compound	space group	case	functional	remark	energy relative to the unstrained cell [meV/atom]	uniaxial stress, positive in tension [GPa]
beta-ZrMo<sub>2</sub>O<sub>8</sub>	-	under uniaxial strain of -2.25% in the [001] direction	r²SCAN	-	3.275	-3.592
hexagonal tungsten molybdenum selenide (WMo<sub>3</sub>Se<sub>8</sub>)	P-6m2, no. 187	uniaxial [11-20] strain of +1.5%, laterally clamped	GFN1-xTB (tight binding)	doubtful: it relaxed to a cell whose proportions differ from the given one's by over 8%	1.850	1.985